First-principles data

orthorhombic Cs2MnPo2 [Ibam] by r2SCAN+rVV10 -> mean Bader atomic volume of cesium 43.3 Å3, mean Bader atomic volume of manganese 17.4 Å3, mean Bader atomic volume of polonium 60.2 Å3
orthorhombic Ba4Pt3Ag [Pmm2] by DFT (r2SCAN) -> colour parameter L* 70, colour parameter a* -1, b* -1, C*ab 2